Computed values

TiNbRu2Al4 (P-4m2, tetragonal); PBEsol; density of states within about 0.4 eV of the Fermi level 0.408 states/eV per atom
WS2, sheet; LDA; electron affinity 3.94 eV
CuAu-I ordered InGaAs2 (P-4m2); HSE03; theoretical band gap 0.54 eV; vs expt.: Ga0.5In0.5As (alloy): band gap = 0.8 eV (polycrystal, 100 K, direct, n = 5e16 to 2.5e18 cm-3, photoconductivity)
GaS, ultrathin sheet, bilayer, parallel stacking, S over Ga; PBE+D3(BJ); lattice constant a 3.606 Å; mean distance to the nearest neighbour 2.356 Å; height between the outermost atoms 12.39 Å; spacing of the two layers' centres 7.727 Å
W2CrMoN4 (P-3m1), 1 + 1 superlattice; PBEsol (remark: doubtful); energy of formation -0.58 eV/atom
Li2Zn3Te4 (P-43m); LDA; volume 24.9 Å³/atom
BiSbSTe2, ultrathin sheet; HSE06@PBE (remark: doubtful); ionization energy 5.31 eV
CsSnCl2Br (P4/mmm, tetragonal); PBEsol; energy of formation -1.43 eV/atom
Pb3CdS4 (R-3m, rhombohedral); PBE; hole mass (harmonic mean over directions) 0.288 m_e
SrH2 (Fm-3m, cubic); r2SCAN+D3(BJ); energy of formation -0.66 eV/atom; vs expt.: SrH2 (α, PbCl2 type, Pnma): formation enthalpy = -177 kJ/mol (298 K)
PdFePtNi (Pmmm, orthorhombic); MACE-MPA-0 (machine-learned potential); energy of formation -0.14 eV/atom
ordered Cs0.5Na0.5Au (P4/mmm, tetragonal); LDA; density of states within about 0.4 eV of the Fermi level 0.105 states/eV per atom
Ba4BiSb (P4/mmm, tetragonal), superlattice, 2/2 stacking; SCAN (remark: doubtful: it includes the strain energy of another functional's geometry); energy of formation -0.94 eV/atom
ZrSi2CGe2 (Imm2, orthorhombic); PBEsol; density 4.566 g/cm³; mean distance to the nearest neighbour 2.181 Å; lattice constant a 3.154 Å; lattice constant b 3.878 Å; lattice constant c 18.11 Å; mean distance from Zr to its 2 nearest neighbours 2.182 Å
BiSbS3, ultrathin sheet, two monolayers stacked with a 180° twist, sulfur above sulfur; PBE+D3(BJ); binding energy of the two layers 0.198 J/m²
TlGaSeTe, ultrathin sheet; r2SCAN+D3(BJ) (remark: doubtful); electron affinity 4.72 eV